## sliding vdW homobilayer of GaSe (0° twist, initial stacking AbbA BccB, final stacking AbbA CaaC), under a vertical pressure of 1 GPa, sites lettered from the bottom, anions in capitals
HSE06-D3(BJ) on r2SCAN+rVV10 geometries results
remark: not checked against measurements
change in the electrostatic potential step (top vacuum minus bottom vacuum): 46.4 mV
magnitude of ΔP_2D/2 on switching (out-of-plane dipole per unit area): 0.205 pC/m

## bilayer of GaSe-type Ga2SeTe (Se-Ga-Ga-Te from the bottom) on SnSe2 sliding from AbC AccA to AbC BaaB stacking, sites lettered from the bottom, anions in capitals, strained to a common lattice
LDA results
remark: not checked against measurements; rough, as the gap is nearly or fully closed
change in the electrostatic potential step (top vacuum minus bottom vacuum): 27.0 mV
magnitude of ΔP_2D/2 on switching (out-of-plane dipole per unit area): 0.120 pC/m
E_barrier for interlayer sliding out of AbC BaaB stacking: 19.72 meV per unit cell
sliding barrier per area (out of AbC BaaB stacking): 1.561 meV/Å²
sliding barrier per unit cell out of AbC AccA stacking: 19.47 meV per unit cell
peak interlayer shear stress (out of AbC BaaB stacking): 392 MPa